When a (1 1 0) slab of Ge1 Pd5 in C2/m, #12 (13.3 Å film) is calculated with r2SCAN+SOC, the theoretical electronic band gap is 0.00 eV.

We ran DFT-HSE06 on a (10-10)-oriented film of N3 Sc1 Zr2 (about 11 Å thick ({211} on the underlying cubic axes), with P for the outermost N) and found that its work function φ is 4.18 eV.

We ran r2SCAN+SOC on the (10-10) surface of La2Zn3Al6 in P-62m (20.1 Å film) and found that its work function φ is 3.70 eV.

We ran vdW-DF3-opt1 on PtPd3Au2 in P4/mmm and found that its electronic density of states near the Fermi level (within about 0.2 eV) is 1.281 states/eV per atom.

We ran DFT-r2SCAN on Ag_{Pt}^× (site 4 of 4) in Ag1 Cu2 Pt9 in P4/mmm, #123 (48-atom cell) and found that its electronic density of states near the Fermi level (within about 0.4 eV) is 0.786 states/eV per atom.

We ran DFT (LDA) on a (1 0 0) slab of In1 Ir2 Zr1 in I4/mmm, #139 (4.3 Å film) and found that its work function φ is 4.36 eV.

We ran DFT-r2SCAN on SrRuPb2O6 in P21/c and found that its average distance between Sr and its 6 nearest neighbours is 2.508 Å.

When As1 Pt1 Y1 in P6_3/mmc, #194 is calculated with HSE12s, the electronic density of states near the Fermi level (within about 0.4 eV) is 0.206 states/eV per atom.

When Al1 Co3 Hf2 in P6_3/mmc, #194 is calculated with SevenNet-l3i5 (machine-learned potential), the bulk modulus B is 170 GPa.

When a (1 0 0) slab of Cs2 Ge1 I4 in I4/mmm, #139 (5.8 Å film) is calculated with HSEsol (remark: doubtful: it includes the strain energy of another functional's geometry), the γ_surf is 0.09 J m-2.

We ran revTPSS on V_{Sb}^× (next to 3 Ga and 1 In) in Ga3 In2 P1 Sb4 in Cm, #8 (30-atom cell) (remark: doubtful: the moment doesn't fit the electron count, so bands are partly filled on this k-mesh) and found that its net magnetic moment of the simulation cell (spin only) is 0.512 μB and its maximum local spin moment is 0.066 μB.

When a neutral Si vacancy (site 2 of 6) in SnSi6C2Ge5 in P1 (28-atom cell) is calculated with HISS, the electronic density of states near the Fermi level (within about 0.4 eV) is 0.146 states/eV per atom.

We ran DFT-PBEsol on a neutral Ni vacancy (site 1 of 2) in CuNi2GeO6 in R3 (40-atom cell, from the pure elements) (remark: doubtful: the cells may be in different spin or electronic states, so their differences needn't come from the stated change) and found that its formation energy is 2.56 eV.

We ran DFT (LDA) on a (1 1 0) slab of Co1 Mg2 Sc2 in I4/mmm, #139 (8.8 Å film) (remark: doubtful) and found that its electronic density of states near the Fermi level (within about 0.2 eV) is 0.732 states/eV per atom.

When a (1 0 0) slab of Hg4 Mg1 Se1 Te4 in Imm2, #44 (9.1 Å film) is calculated with rSCAN, the E_vac − E_CBM is 4.23 eV.

When a (1 0 0) slab of Ga2 Pd1 Sr1 Zn1 in I-4m2, #119 (4.4 Å film) is calculated with DFT-r2SCAN, the avg. NN distance rNN is 2.605 Å, the film thickness (nucleus to nucleus) is 2.989 Å and the min. internuclear distance is 2.465 Å.

When La2 O5 Te2 Zr2 in I4/mmm, #139 is calculated with DFT-PBEsol, the Debye temperature ΘD from the average sound velocity is 328.7 K.

When a (0 0 1) slab of Co2 Ni4 Pd3 in C2/m, #12 (11.0 Å film) is calculated with DFT (LDA) (remark: doubtful: it includes the strain energy of another functional's geometry), the γ_surf is 2.71 J m-2.

When a (11-20) slab of Li2PbF6 (lithium hexafluoroplumbate) in P-31m, #162 (7.6 Å film) is calculated with DFT (LDA), the E_vac − E_CBM is 7.54 eV.

We ran DFT-r2SCAN on Ru substituting for Rh (next to 8 Pt and 4 Rh) in Rh3Pt4Pd in C2/m (1 in 12) and found that its electronic density of states near the Fermi level (within about 0.4 eV) is 1.506 states/eV per atom.

We ran DFT-HSE06 on Pb substituting for W (site 2 of 2) in monoclinic WO3 in P21/c (1 in 8) (remark: doubtful: the moment doesn't fit the electron count, so bands are partly filled on this k-mesh) and found that its theoretical max. energy gap near EF is 2.453 eV, its theoretical energy gap between occupied and unoccupied states is 0.000 eV, its net magnetic moment of the simulation cell (spin only) is 0.744 μB and its maximum local spin moment is 0.077 μB. Measurements on undoped WO3 (P21/c) find a band gap of 2.62 eV.

When the (0001) surface of VAu3 in P63/mmc (6.9 Å film) is calculated with DFT-PBEsol (remark: not the ground state), the electronic density of states near the Fermi level (within about 0.2 eV) is 1.230 states/eV per atom, the spin polarization near the Fermi level is 67.32 % and the maximum local spin moment is 2.416 μB.

We ran r2SCAN+rVV10 on Cu_{Ga}^× (4-fold site) in Ca3 Cu8 Ga3 in P-1, #2 (28-atom cell) and found that its electronic density of states near the Fermi level (within about 0.4 eV) is 0.386 states/eV per atom.

We ran SevenNet-l3i5 (machine-learned potential) on ZnAlGaSe2S2 in P222 and found that its V/N is 23.0 A^3/atom.

When Sb substituting for Hg (site 1 of 2) in MgHgSe2 in P1 (1 in 8) is calculated with DFT-r2SCAN, the substitution energy is 1.29 eV.

We ran rev-vdW-DF2 on Sb_{Ge} (next to 4 Sn) in Ge2 Sn1 in I-4m2, #119 (1 in 20) and found that its electronic density of states near the Fermi level (within about 0.4 eV) is 0.158 states/eV per atom.

We ran DFT-r2SCAN on a (1 1 1) slab of B1 Fe2 Rh6 in Fm-3m, #225 (4.5 Å film) and found that its magnetic moment is 1.19 μB/atom.

We ran DFT-PBEsol on a (11-20) slab of O6 Pb1 Ru2 in P-31m, #162 (10.5 Å film) and found that its γ_surf is 0.82 J m-2.

When a (0 1 0) slab of Hf1 N2 Nb1 in Pbcm, #57 (10.5 Å film) is calculated with MACE-MPA-0 (machine-learned potential), the γ_surf is 1.80 J m-2.

We ran DFT-PBEsol on Ti3Si2 in P4/mbm and found that its formation energy from the elements is -0.84 eV atom⁻¹.

When Ag2 B1 In1 S4 in I-4, #82 is calculated with DFT-PBEsol, the harmonic average of the effective mass of holes over crystal directions is 0.708 m_e, the polycrystalline shear modulus in the Voigt-Reuss-Hill approximation is 19.87 GPa, the polycrystalline Young's modulus (Hill) is 54.99 GPa, the C11 is 100.8 GPa and the C12 is 68.76 GPa.

When Zr_{Ti} (next to 3 Se and 3 Te) in Pd3 Se2 Te8 Ti2 in P3m1, #156 (1 in 6) is calculated with rVV10, the substitution energy is -0.77 eV.